## trigonal Nb4Mo5 (P-3m1, trigonal)
AM05 results
electronic DOS in a window of about ±0.4 eV centered on the Fermi energy: 0.575 states/eV per atom

## monoclinic Ga4Al4N7As (Cm, monoclinic)
DFT (LDA) results
electronic DOS in a window of about ±0.4 eV centered on the Fermi energy: 0.038 states/eV per atom

## trigonal YScCu (P31m, trigonal), neutral V_Cu defect (3-fold site), 27-atom cell
DFT (r2SCAN) results
electronic DOS in a window of about ±0.4 eV centered on the Fermi energy: 0.816 states/eV per atom

## trigonal BaMgCu2Si2 (P-3m1, trigonal), Zn_Cu defect, 12.5% Zn
DFT (PBEsol) results
electronic DOS in a window of about ±0.4 eV centered on the Fermi energy: 0.425 states/eV per atom

## CoCuInSb (Pmn21)
DFT (LDA) results
electronic DOS in a window of about ±0.4 eV centered on the Fermi energy: 0.541 states/eV per atom

## hexagonal CaAu3Zn3 (P6_3/m, hexagonal)
DFT (r2SCAN) results
remark: doubtful
electronic DOS in a window of about ±0.4 eV centered on the Fermi energy: 0.245 states/eV per atom

## orthorhombic TaW4Mo3 (Pmmm, orthorhombic)
r2SCAN+rVV10 results
electronic DOS in a window of about ±0.4 eV centered on the Fermi energy: 0.416 states/eV per atom

## TaCu2Zn3 (P4/mmm), neutral Cu-on-Ta antisite, 24-atom cell
HISS results
electronic DOS in a window of about ±0.4 eV centered on the Fermi energy: 0.272 states/eV per atom

## trigonal NbW3Se6Te2 (P3m1, trigonal), S_Te defect (site 1 of 2), 1 in 8
DFT (r2SCAN) results
electronic DOS in a window of about ±0.4 eV centered on the Fermi energy: 0.249 states/eV per atom

## tetragonal FePtPdCu (I-4m2, tetragonal)
DFT (LDA) results
electronic DOS in a window of about ±0.4 eV centered on the Fermi energy: 0.709 states/eV per atom
spin polarization near the Fermi level: -52.18 %
largest on-site spin moment: 3.072 μB

## B19 TiPt (Pmma)
DFT (LDA) results
electronic DOS in a window of about ±0.4 eV centered on the Fermi energy: 1.043 states/eV per atom

## tetragonal CePdSb2 (P4/nmm, tetragonal), neutral V_Pd defect, 32-atom cell
DFT (LDA) results
electronic DOS in a window of about ±0.4 eV centered on the Fermi energy: 2.546 states/eV per atom

## MoFe4Pt (F-43m)
DFT (r2SCAN) results
remark: doubtful
electronic DOS in a window of about ±0.4 eV centered on the Fermi energy: 0.666 states/eV per atom
spin polarization near the Fermi level: -26.64 %
largest on-site spin moment: 2.610 μB

## monoclinic Ge2SbTeSe2 (Pm, monoclinic)
r2SCAN+rVV10 results
electronic DOS in a window of about ±0.4 eV centered on the Fermi energy: 0.205 states/eV per atom
ΔH_mix relative to Ge2SbSe3 (P21/m) and Ge2SbTe3 (P21/m): 15.00 meV atom⁻¹

## W2N (P63/mmc), O substituting for N, 1 in 8
DFT (r2SCAN) results
electronic DOS in a window of about ±0.4 eV centered on the Fermi energy: 0.530 states/eV per atom

## trigonal HfWSi2C4 (P3m1, trigonal), Ga_Si defect (site 1 of 2), 1 in 8
DFT (r2SCAN) results
electronic DOS in a window of about ±0.4 eV centered on the Fermi energy: 0.315 states/eV per atom

## monteponite (CdO), Br_O defect, 1 in 16
PBEsol+D3(BJ) results
electronic DOS in a window of about ±0.4 eV centered on the Fermi energy: 0.039 states/eV per atom

## trigonal TaTi2C2Si (P-3m1, trigonal)
DFT (r2SCAN) results
electronic DOS in a window of about ±0.4 eV centered on the Fermi energy: 0.263 states/eV per atom

## Sn4GeSi7 (Cm), neutral Si vacancy (site 2 of 7), 36-atom cell
HSEsol results
electronic DOS in a window of about ±0.4 eV centered on the Fermi energy: 0.129 states/eV per atom

## LaIrZn (P-62m)
DFT (r2SCAN) results
electronic DOS in a window of about ±0.4 eV centered on the Fermi energy: 0.471 states/eV per atom

## Sc4PtZn2Ga (R-3m), Hf substituting for Sc (8-fold site), 1 in 16
DFT (PBEsol) results
electronic DOS in a window of about ±0.4 eV centered on the Fermi energy: 0.590 states/eV per atom

## W3MoMn8 (P3m1)
BEEF-vdW results
electronic DOS in a window of about ±0.4 eV centered on the Fermi energy: 1.297 states/eV per atom

## hexagonal ZrCu2Sn (P6_3/mmc, hexagonal), neutral V_Sn defect, 32-atom cell
SOGGA results
electronic DOS in a window of about ±0.4 eV centered on the Fermi energy: 0.298 states/eV per atom

## hexagonal Ti4ZnGeC2 (P-6m2, hexagonal), N_C defect, 1 in 8
hybrid DFT (HSE06) results
electronic DOS in a window of about ±0.4 eV centered on the Fermi energy: 0.318 states/eV per atom